| crystal | symmetry | case | theory | remark | result |
|---|---|---|---|---|---|
| FeZn3O4 | Amm2 | spiral order, spins rotating in 120° steps | DFT-PBEsol | - | density of states within about 0.4 eV of the Fermi level 0.387 states/eV per atom; largest spin moment on one atom 3.482 μB; energy relative to the parallel start 24.28 meV per Fe atom |
| MnFeCoNi9 | P4mm | - | DFT-r2SCAN | - | density of states within about 0.4 eV of the Fermi level 0.713 states/eV per atom; spin polarisation near the Fermi level -59.01 %; largest spin moment on one atom 3.606 μB |
| Cu2Al9 | P21/c | strained +4.5% in shear between [010] and [100] | GAM | - | density of states within about 0.4 eV of the Fermi level 0.348 states/eV per atom |
| TaSe5 | Cmcm | 3 GPa | HISS | - | density of states within about 0.4 eV of the Fermi level 0.258 states/eV per atom |
| TaNb2Ni2Al7 | Cm | 16 GPa | SCAN | - | density of states within about 0.4 eV of the Fermi level 0.524 states/eV per atom |
| NbPb2 | Fddd | - | DFT-PBEsol | - | density of states within about 0.4 eV of the Fermi level 0.564 states/eV per atom |
| ScIn2SiS2 | C2/c | 1 GPa | DFT (LDA) | - | density of states within about 0.4 eV of the Fermi level 0.266 states/eV per atom |
| Hf2Zr2Se7Te | Cm | 3 GPa | vdW-DF-cx | - | density of states within about 0.4 eV of the Fermi level 0.173 states/eV per atom |
| WSe3 (tungsten triselenide) | P-421m | - | r2SCAN+rVV10 | - | density of states within about 0.4 eV of the Fermi level 0.581 states/eV per atom |
| InGeSb | Cm | - | DFT-r2SCAN | - | density of states within about 0.4 eV of the Fermi level 0.385 states/eV per atom |
| Mn3Co2PtNi2 | Fmm2 | - | DFT-HSE06 | doubtful: the cells may be in different spin or electronic states, so their differences needn't come from the stated change | density of states within about 0.4 eV of the Fermi level 0.310 states/eV per atom; largest spin moment on one atom 3.987 μB |
| WVO4 | I41md | ε_[100] = +3%, uniaxial | WC | - | density of states within about 0.4 eV of the Fermi level 0.410 states/eV per atom |
| HfMn2Ni9 | P4/mmm | ε_[100] = -1.5%, uniaxial | DFT-PBEsol | - | density of states within about 0.4 eV of the Fermi level 0.951 states/eV per atom; spin polarisation near the Fermi level 17.26 %; largest spin moment on one atom 3.147 μB; energy relative to the unstrained cell 1.492 meV/atom; uniaxial stress, positive in tension -2.612 GPa |
| Pt3ZrTeSe7 | P3m1 | 2 GPa | DFT (LDA) | - | density of states within about 0.4 eV of the Fermi level 0.305 states/eV per atom |
| ZrV2SnSe8 | P-3m1 | spins alternating (0001) planes | rev-vdW-DF2 | - | density of states within about 0.4 eV of the Fermi level 0.528 states/eV per atom; largest spin moment on one atom 1.272 μB; energy relative to the ferromagnetic start -0.27 meV per V atom |
| InSb (indium(III) antimonide) | Cmcm | 1 GPa | AM05 | - | density of states within about 0.4 eV of the Fermi level 0.407 states/eV per atom |
| VCoSi | Pnma | +3% equibiaxial strain in (010) | DFT-PBEsol | - | density of states within about 0.4 eV of the Fermi level 0.766 states/eV per atom; energy relative to the unstrained cell 18.10 meV/atom; mean in-plane stress, positive in tension 7.732 GPa |
| Y7Ir2Te2 | Imm2 | +0.5% equibiaxial strain in (010) | DFT-r2SCAN | - | density of states within about 0.4 eV of the Fermi level 0.742 states/eV per atom; energy relative to the unstrained cell 0.462 meV/atom; mean in-plane stress, positive in tension 0.572 GPa |
| TiZrN2 | C2/m | -0.8% uniaxial strain along [010] | DFT-r2SCAN | - | density of states within about 0.4 eV of the Fermi level 0.385 states/eV per atom; energy relative to the unstrained cell 0.883 meV/atom; uniaxial stress, positive in tension -3.162 GPa |
| ordered Sn0.5Ge0.1875Si0.3125 | Pm | - | DFT-PBEsol | - | density of states within about 0.4 eV of the Fermi level 0.128 states/eV per atom |
| Ag3AuIn5Sn3 | Cm | - | HSE03 | - | density of states within about 0.4 eV of the Fermi level 0.334 states/eV per atom |
| Au2CuAlTe4 | Aem2 | at 0.5 GPa | LAK | - | density of states within about 0.4 eV of the Fermi level 0.509 states/eV per atom |
| CrPt2Cd | P4/mmm | ε_[110] = +1.2%, uniaxial | DFT-HSE06 | doubtful: the run may have ended in a false, metastable or unconverged electronic or spin state | density of states within about 0.4 eV of the Fermi level 0.508 states/eV per atom; largest spin moment on one atom 3.324 μB |
| Ta15Ru | Pm-3m | - | DFT (LDA) | - | density of states within about 0.4 eV of the Fermi level 1.177 states/eV per atom |